First-principles data

1. orthorhombic Al5Cu3Y2 (Ibam, No. 72): DFT-r2SCAN density of states at the Fermi level 0.32 per eV per atom
2. monoclinic NpPb2Rb3Te6 (C2/m, No. 12): r2SCAN+rVV10 density of states at the Fermi level 0.40 per eV per atom
3. monoclinic NbSb2 (C2/m, No. 12): DFT-r2SCAN density of states at the Fermi level 0.12 per eV per atom
4. trigonal Au6Ca2Sn (P-3m1, No. 164): DFT-r2SCAN density of states at the Fermi level 0.30 per eV per atom